Computed values

KInSiGeO6 [C2, monoclinic] by LDA (remark: doubtful) => hole mass (harmonic mean over directions) 3.101 m_e
Rb4HClBr2 [P2/m, monoclinic] by HSE06 (remark: doubtful) => hole mass (harmonic mean over directions) 4.786 m_e
Pb2CdSnSe4 [R3m] by WC (remark: doubtful: the gap is so narrow that the bands may be inverted) => hole mass (harmonic mean over directions) 0.214 m_e
KBeSb [P63/mmc, hexagonal] by r2SCAN => hole mass (harmonic mean over directions) 0.282 m_e
KNbSe3 [R-3, rhombohedral] by PBEsol => hole mass (harmonic mean over directions) 0.484 m_e, shear modulus (Hill average) 10.12 GPa, Young's modulus (Hill average) 26.21 GPa, elastic constant C11 59.58 GPa, elastic constant C12 29.92 GPa
Sr2RuInO6 [Fm-3m, cubic] by HSE12s (remark: not the ground state) => hole mass (harmonic mean over directions) 1.855 m_e, largest spin moment on one atom 1.915 μB
SrZrSi2O7 [C2, monoclinic] by PBEsol => hole mass (harmonic mean over directions) 2.569 m_e, shear modulus (Hill average) 59.85 GPa, Young's modulus (Hill average) 156.4 GPa, Poisson's ratio (Hill average) 0.307, longitudinal speed of sound in a polycrystal 7.261 km/s
Si3GeS8 [I-42m] by HSE06+D3(BJ) => hole mass (harmonic mean over directions) 0.887 m_e, shear modulus (Hill average) 23.57 GPa, Young's modulus (Hill average) 58.87 GPa, highest zone-centre vibration of the computed cell 655.8 cm⁻¹, energy of mixing from GeS2 and SiS2 in the P42/nmc structure -0.519 meV/atom, Poisson's ratio (Hill average) 0.249
ordered Al2Sn0.5Si0.5Te [I-4, tetragonal] by LDA => hole mass (harmonic mean over directions) 0.214 m_e, shear modulus (Hill average) 29.16 GPa, Young's modulus (Hill average) 73.98 GPa, elastic constant C11 79.64 GPa, elastic constant C12 40.76 GPa
BaAgBiSe3 [P21/m, monoclinic] by mTASK (remark: doubtful) => hole mass (harmonic mean over directions) 1.163 m_e
Ca3Nb2O8 [C2/m] by r2SCAN+D3(BJ)-ATM (remark: doubtful) => hole mass (harmonic mean over directions) 2.498 m_e
LaScO3 (lanthanum scandate) [P-6m2, hexagonal] by PBEsol => hole mass (harmonic mean over directions) 1.485 m_e, shear modulus (Hill average) 37.06 GPa, Young's modulus (Hill average) 100.5 GPa, elastic constant C11 157.2 GPa, elastic constant C12 104.0 GPa